Computed values

The (103) surface of AgBS2 (space group I-42d) (ending in Ag over S, from the bulk band edges) was studied in hybrid DFT (HSE06), where its electron affinity equals 3.09 eV. The Mg_Si defect in disilicon dinitride oxide (space group Cmc21, no. 36) was studied in hybrid DFT (HSE06), where its 300 K emission peak width (FWHM) for capture of a CBM electron by the -1 charge state equals 0.79 eV. The (001) surface of barium strontium ruthenium oxide (Ba2SrRuO6) (space group I4/m, no. 87) (SrRuO4 termination above O and, on the other side, O termination above 2 Ba) was studied in DFT (r2SCAN), where its mean surface energy γ equals 0.88 J m-2 and its tensile surface stress averaged over both faces and all in-plane directions equals 0.6 N/m. The Mg_Ga defect in BiGaTeO6 (space group P312, no. 149) was studied in hybrid DFT (HSE06), where its (0/−) level relative to the valence band maximum equals 0.01 eV and its (0/−) level's depth below the conduction band minimum equals 3.57 eV. Within hybrid DFT (HSE06), the H_i defect in GeSiSe3 (space group C2/m, no. 12) is found to have a (+/−) level relative to the valence band maximum of 0.94 eV and a (+/−) level's depth below the conduction band minimum of 0.60 eV. Ruddlesden–Popper Ba3Hf2S7 (001) (space group I4/mmm, no. 139) (S termination above Ba, from the bulk band edges) was studied in hybrid DFT (HSE06), where its electron affinity equals 3.19 eV. C10H18N2O7 (010) (space group Pc, no. 7) (half a layer of H termination above HO (out of CHO), H (out of CH), CH, CH (out of CH2), C (out of CH3), H, O, C (out of CON), ON (out of CON), 3 H (out of CH3), H (out of CH2), C (out of CH), C (out of CHO), H, half a layer of H and H, from the bulk band edges) was studied in hybrid DFT (HSE06), where its E_vac − E_VBM equals 7.60 eV. Ti2SbSe2 (space group R-3m) was studied in r2SCAN+rVV10, where its layer thickness d (between outermost atomic centres) equals 6.60 Å, its relaxation strain of the exfoliated layer equals 0.0 %, its stacking period per layer in the parent crystal equals 9.62 Å and its shortest interatomic distance between layers equals 3.71 Å. Within DFT (r2SCAN), the (001) surface of bismuth copper magnesium sulfide (BiCuMgS3) (space group P21/m, no. 11) (S termination above S and Mg, from the bulk band edges) is found to have an electron affinity of 4.40 eV. Within DFT (r2SCAN), a randomly substituted solid solution of BaZr0.25Nb0.75O3 (space group Pm-3m, no. 221) is found to have a V/N of 14.1 Å3/atom. Within DFT (r2SCAN), silicon dissolved at low concentration in D022 titanium trialuminide (remark: it replaces Al) is found to have a solution energy referenced to the solute chemical potential at saturation of -0.06 eV and a volume change ΔV of -3.6 Å³ per solute atom. Within r2SCAN with HSE06 band edges, the Zr_Pr defect in sodium praseodymium oxide (NaPrO2) (space group I41/amd, no. 141) (remark: further charges may be stable) is found to have a number of unpaired spins in the +1 charge state (4f electrons not counted) of 0.00 and a number of unpaired spins in the 0 charge state (4f electrons not counted) of 1. Within r2SCAN+rVV10, a self-trapped hole (STH) in magnesium indium tin arsenide (MgIn2SnAs4) (space group I-42m, no. 121) (remark: no self-trapped carrier was found) is found to have a polaron binding energy of 0.00 eV. Within DD-RSH-CAM, the V_Cl defect in magnesium chloride diammoniate (space group C2/m, no. 12) (remark: The perfect crystal gains by a distortion that a defect or a carrier set off in another calculation, so it is probably unstable at 0 K, and these numbers are for the undistorted form) is found to have a (+/0) level relative to the valence band maximum of 6.40 eV, a (+/0) level's depth below the conduction band minimum of 2.27 eV, a (0/−) level relative to the valence band maximum of 7.07 eV and a (0/−) level's depth below the conduction band minimum of 1.60 eV. The (011) surface of La3ZnO (space group Imma) (ending in half a plane of O over La) was studied in r2SCAN+rVV10, where its workfunction equals 3.11 eV. Within DFT (r2SCAN), NaLi3(NH2)4 (112) (space group I-4, no. 82) (NaLiH termination above H, from the bulk band edges) is found to have an electron affinity of 1.04 eV.